Formula & System & Functional & Calculated thin-slab E$_{g}$ including surface states prior to reaction [eV] & Vacuum-aligned highest occupied eigenvalue of the initial slab [eV] & Lowest unoccupied orbital energy of the unreacted slab on the vacuum scale [eV] & Calculated thin-slab band gap with surface states for the activated complex [eV] & Calculated thin-slab band gap including surface states after the reaction and removal of any gaseous product [eV] & Post-reaction HOMO level of the slab relative to E$_{vac}$ (any gaseous by-product removed) [eV] \\
\hline
OH-terminated α-cristobalite SiO$_{2}$(101) with 4.9 OH nm⁻² as single silanols & reaction O-WF5* + AcOH → O-WF4(OAc)* + HF (co-reactant's ligand exchange; following O-H* + WF6 → O-WF5* + HF; the grafted W is bonded to one O of the surface), lateral cell size 1.63 nm² & HSE06-D3(BJ)//r2SCAN+rVV10 & 4.51 & -9.41 & -4.90 & 4.31 & 4.29 & -8.87 \\